Simulation summary

| formula | space group | case | method | remark | result |
|---|---|---|---|---|---|
| CaMg2P2 | #164 | - | r²SCAN | - | bulk modulus 61 GPa |
| Gd2Si2O7 (gadolinium pyrosilicate) | #14 | - | r²SCAN | the magnetic order is undecided | largest atomic moment 6.88 μB; magnetisation 0.00 T; lead of parallel spins over the best other order -1 meV per magnetic atom |
| Mg3Si4(BF4)6F16 | #147 | gap: G0W0, wavelength: 150, thickness: 500 | r²SCAN with independent particles and G0W0's gap, at long wavelengths | - | long-wave refractive index by independent particles 1.27; long-wave birefringence by independent particles 0.002 |
| CoPd5Pb2Bi2Se4 | #1 | - | r²SCAN | - | volume 22 Å³ per atom |